Computed values

formula & space group & theory & shear modulus [GPa] & elastic modulus (E) [GPa] \\
\hline
KCuHfS3 & Cmcm & r²SCAN & 29 & 72 \\
LaInO & P4/nmm & r²SCAN & 18 & 48 \\
WMnO4 & P2/c & r2SCAN+rVV10 & 60 & 158 \\
Ca2Sb2O7 & Imma & r²SCAN & 96 & 240 \\
monoclinic PdAuO$_2$ & C2/m, no. 12 & r²SCAN & 34 & 94 \\
trigonal Tl$_2$Pt$_3$SnS$_6$ & P$\bar{3}$m1, no. 164 & r²SCAN & 20 & 51 \\
KCu6P2 & P4/mmm & r²SCAN & 22 & 56 \\
trigonal ScNb$_2$C$_3$ & P$\bar{3}$m1, no. 164 & r²SCAN & 194 & 465 \\